DFT results

intermetallic YRhIn$_2$ (space group Cmcm) was studied in HSE, where its incompressibility equals 95 GPa.

Hf2N2Se (space group P63/mmc) (on the lattice of Hf2N2S) was studied in HSE, where its theoretical minimum direct band gap equals 2.654 eV.

TiGeO$_4$ (space group I$\bar{4}$m2) (under biaxial strain of -2.4% in the (110) plane) was studied in optB88-vdW, where its cell volume per atom equals 11.1 Å3/atom.

Within Stillinger-Weber (force field), ordered Hg$_{0.25}$Zn$_{0.75}$Se (space group R3m) is found to have a lowest optical-branch frequency at the BZ center (negative for an imaginary mode) of 39.04 cm⁻¹.

intermetallic Hf$_2$RhAu$_3$ (space group P4mm) was studied in DFT-LDA, where its cell volume per atom equals 17.0 Å3/atom.

Within r²SCAN, the calcium gold arsenide Ca$_2$AuAs (space group Fm$\bar{3}$m) is found to have a formation energy per atom of -1.10 eV atom⁻¹.

Within rVV10, VMoS$_2$Se$_2$ (space group P$\bar{6}$m2) is found to have an incompressibility of 50 GPa.

Within r2SCAN+SOC, ordered Ba$_{0.5}$Ca$_{0.5}$IrGe$_3$ (space group Amm2) (at 9 GPa) is found to have a density of states within about 0.2 eV of the Fermi energy of 0.344 states/eV per atom.

Within HSE, Au$_2$CaGeS$_4$ (space group I222) is found to have a theoretical band gap E$_g$ of 2.25 eV.

Within GFN1-xTB (tight binding), delta′-Ti$_2$N (space group I4$_1$/amd) (under biaxial strain of +2% in the (001) plane) is found to have a lowest optical-branch frequency at the BZ center (negative for an imaginary mode) of 182.7 cm⁻¹.

Within GGA-PBEsol, the indium gallium aluminum phosphide In$_3$GaAl$_3$P$_7$ (space group R3m) is found to have a lowest optical-branch frequency at the BZ center (negative for an imaginary mode) of 35.32 cm⁻¹.

LiTeO$_3$F (space group C2/m) was studied in HSE06+D3(BJ) (remark: without LO-TO splitting), where its maximum zone-center phonon frequency (no LO-TO splitting) equals 921 cm⁻¹.

Within GGA-PBEsol, the titanium vanadium palladium germanide Ti$_2$VPd$_3$Ge$_3$ (space group Amm2) (remark: not the ground state; doubtful) is found to have a density of states within about 0.2 eV of the Fermi energy of 0.675 states/eV per atom, a Hill-averaged shear modulus G$_H$ of 74.61 GPa, a polycrystalline Young's modulus (Hill) of 195.9 GPa, a Hill-averaged Poisson ratio of 0.313, a longitudinal wave speed c$_L$ in a polycrystal of 5.699 km/s and a polycrystalline transverse sound velocity of 2.974 km/s.

Within GGA-PBEsol, intermetallic Nb$_6$V (space group C2/m) is found to have an elastic-constant Debye temperature T$_D$ of 233.6 K.

Within GGA-PBEsol, the francium gold copper sulfide FrAu$_2$CuS$_2$ (space group C2/m) is found to have a formation energy per atom of -0.46 eV atom⁻¹.

Within GW (G0W0 from r2SCAN), VSrNO$_2$ (space group Ima2) is found to have a theoretical minimum direct band gap of 3.162 eV.